DFT results

A15 AuTa3, (111) facet by r2SCAN+rVV10 -> E_surf 2.75 J m-2
cerium bismuth nitride Ce2BiN in P4/nmm, (001) facet by r2SCAN+rVV10 -> E_surf 0.49 J m-2
intermetallic Ti2VMo2 in R-3m, (01-15) facet by r2SCAN -> E_surf 2.38 J m-2
BiNiO5As in P21/c, (010) facet by r2SCAN+U -> E_surf 0.73 J m-2
tantalum zinc boride Ta4ZnB in P4/nbm, (112) facet by r2SCAN -> E_surf 2.88 J m-2
SrY2Te4 in P2/m, (001) surface by r2SCAN+rVV10 -> E_surf 0.53 J m-2
palladium boride Pd2B in Pnnm, (110) facet by RPBE -> E_surf 1.07 J m-2
manganese nitride Mn4N3 in P4/mmm, (111) facet by r2SCAN -> E_surf 1.31 J m-2
WZnSrBaO6 in F-43m, (110) facet by r2SCAN -> E_surf 0.97 J m-2
GeIrSe in P21, (001) facet by r2SCAN (remark: may be polar) -> E_surf 1.07 J m-2
titanium tin sulfide TiSn15S32 in R-3m, (02-21) facet by r2SCAN (remark: may be polar) -> E_surf 0.44 J m-2
intermetallic LiMgPdSn in F-43m, (331) facet by r2SCAN -> E_surf 0.93 J m-2
zirconium gallium nitride Zr4GaN2 in P63/mmc, (10-11) facet by r2SCAN -> E_surf 1.81 J m-2
Pd13Al2 in C2/m, (201) surface by PBEsol -> E_surf 1.65 J m-2
copper mercury indium telluride CuHgInTe3 in C2221, (510) facet by r2SCAN+rVV10 -> E_surf 0.42 J m-2
intermetallic Zr2Be2Pb in P4/mbm, (100) facet by r2SCAN -> E_surf 1.75 J m-2